transition state 2 in the aqueous-phase scission of the Ge-Ge bond of Ge(GeH₃)₃-GeH₃, a cluster model of Ge, by the NH₂O⁻ anion (3 further explicit waters, etchant at 1 mol/L, direct path with no adduct; at this point: H transfer) was studied in ωB97M-V/SMD//B3LYP-D4, where its IAO charge on the central Ge atom equals 0.41 e and its IAO partial charge of the leaving germanium atom equals -0.02 e.